Computed values

Na2CoMo2O8 (P-1, no. 2); r2SCAN; total magnetic moment per atom: 0.00 Bohr magnetons per atom
Li3CuV4O12 (C2, no. 5); PBE+U; total magnetic moment per atom: 0.00 Bohr magnetons per atom
MnS2 (Pnnm, no. 58), -1.5% uniaxial strain parallel to [100]; PBE; total magnetic moment per atom: 0.00 Bohr magnetons per atom
CrTaN2 (Cm, no. 8); r2SCAN (remark: not the ground state); total magnetic moment per atom: 0.74 Bohr magnetons per atom
V2MoO6 (P4_2/mnm, no. 136); LDA+U; total magnetic moment per atom: 0.26 Bohr magnetons per atom
Fe2CoPtNi4 (Pmmm, no. 47); PBEsol; total magnetic moment per atom: 1.28 Bohr magnetons per atom
Sr2MnCoO6 (P4/mmm, no. 123), -3% uniaxial strain parallel to [110]; PBEsol; total magnetic moment per atom: 0.52 Bohr magnetons per atom
MnPdTe2 (P-3m1, no. 164), -1% uniaxial strain parallel to [0001]; PBE; total magnetic moment per atom: 0.87 Bohr magnetons per atom